1. MoTi2SiC4 in P3m1, #156: PBEsol mean atomic volume 12.1 A^3/atom
2. YZr2Ni2 in I4/mmm, #139: N12 mean atomic volume 19.6 A^3/atom